Computed values

| formula | case | theory | remark | transition level above valence band of amorphous ZrO2 (+1/0) [eV] |
|---|---|---|---|---|
| near-interfacial V_O defect containing 2 added H atoms, a-ZrO2 on a-Al2O3 | 0.1 Å from interface 1 on the amorphous Al2O3 side | TASK | one site in one model; a metastable level in HSE06; the same calculation in HSE06 missed its lab check | 1.98 |